Crystal; Case; Functional; Remark; Result
a bilayer of GaSe-type GaInS2 (S-Ga-In-S from the bottom) on SnS2 midway between AbC AbbA and AbC BccB stacking; sites lettered from the bottom, anions in capitals, strained to a common lattice; rev-vdW-DF2; not checked against measurements; "energy relative to AbC AbbA stacking 19.32 meV per unit cell; van der Waals gap (distance between facing atomic planes) 3.135 Å; potential step ΔV (upper minus lower vacuum) -296.3 mV"
bilayer of GaSe-type GaInS2 (S-In-Ga-S from the bottom) on HfSe2 in AbC BccB stacking; stacking written from the bottom layer up, anion sites capitalized, lattice mismatch fully accommodated by strain; rev-vdW-DF2; "not checked against measurements; sensitive to the choice of valence shells"; "energy relative to AbC AbbA stacking 16.03 meV per unit cell; van der Waals gap (distance between facing atomic planes) 3.101 Å"
a parallel bilayer of GaSe-type AlS on HfS2 midway between AbC AbbA and AbC BccB stacking; sites lettered from the bottom, anions in capitals, strained to a common lattice; rev-vdW-DF2; not checked against measurements; "energy relative to AbC AbbA stacking 20.00 meV per unit cell; van der Waals gap (distance between facing atomic planes) 3.174 Å; potential step ΔV (upper minus lower vacuum) 72.0 mV"